{"compound": "YC", "space_group": "P6_3/mmc", "method": "optB88-vdW", "enthalpy of formation [eV atom⁻¹]": 0.09}
{"compound": "TeAsCl", "space_group": "P3m1", "method": "rev-vdW-DF2", "remark": "doubtful: two programs disagree under rev-vdW-DF2", "electron effective mass m* [m0]": 0.18}
{"compound": "Sn4Pt2Mg3", "space_group": "C2/m", "method": "BEEF-vdW", "enthalpy of formation [eV atom⁻¹]": -0.30}
{"compound": "SnTi7", "space_group": "I4/mmm", "method": "DFT (PBEsol)", "cell volume per atom [Å³/atom]": 17.1}
{"compound": "Hg4CdZn2STe6", "space_group": "Cm", "method": "SOGGA11-X", "computed smallest direct gap [eV]": 2.218}
{"compound": "Zr4N2O5", "space_group": "I4cm", "system": "+2% equibiaxial strain in (110)", "method": "r²SCAN+rVV10", "cell volume per atom [Å³/atom]": 12.2}
{"compound": "Ga4BPAs4", "space_group": "Imm2", "method": "HSE06 hybrid DFT", "maximum distance from Ga to its first-shell neighbors [Å]": 2.422}
{"compound": "LuCaRbF6", "space_group": "P-6", "method": "PET-MAD-S 1.6 (machine-learned potential)", "min. optical phonon freq. at Γ (imag. as negative) [cm^-1]": 65.07}
{"compound": "Cd3HgS3Te", "space_group": "R3m", "method": "r2SCAN meta-GGA", "cell volume per atom [Å³/atom]": 27.8}
{"compound": "vacancy-ordered double perovskite Cs2TeCl6", "space_group": "Fm-3m", "method": "HSE06@PBE", "computed smallest direct gap [eV]": 3.629}
{"compound": "Sr2AlTaO6", "space_group": "P4/mmm", "system": "P4/mmm order with 33% unlike pairs", "method": "r2SCAN meta-GGA", "optical transition energy (median) [eV]": 9.482, "E − E(Fm-3m ordering) [meV/atom]": 59.96}
{"compound": "Sn2Te2Se", "space_group": "Cmc2_1", "system": "-0.75% strain applied along the [100] axis", "method": "DFT (PBEsol)", "density of states within about 0.2 eV of the Fermi energy [states/eV per atom]": 0.504, "energy relative to the unstrained structure [meV/atom]": 0.089, "uniaxial normal stress (compression negative) [GPa]": -0.188}
{"compound": "CrV3N4", "space_group": "R-3m", "method": "DFT (PBEsol)", "DOS spin polarization near E_F [%]": 2.75}
{"compound": "Al7NP6", "space_group": "R3m", "method": "MACE-MPA-0 (machine-learned potential)", "min. optical phonon freq. at Γ (imag. as negative) [cm^-1]": 54.81}
{"compound": "CuAu-type GaInP2", "method": "DFT (PBEsol)", "lattice parameter a [Å]": 3.989, "unit-cell edge length c [Å]": 5.688, "crystallographic density D_x [g cm⁻³]": 4.522, "average nearest-neighbor distance [Å]": 2.417, "minimum first-shell coordination distance d_min of Ga [Å]": 2.382, "maximum distance from Ga to its first-shell neighbors [Å]": 2.382}
{"compound": "Sn2ZnNiU2", "space_group": "P-6m2", "system": "+3% biaxial strain parallel to (0001), zero out-of-plane strain", "method": "DFT (PBEsol)", "average nearest-neighbor distance [Å]": 2.819, "minimum first-shell coordination distance d_min of Zn [Å]": 2.861, "maximum distance from Zn to its first-shell neighbors [Å]": 3.235}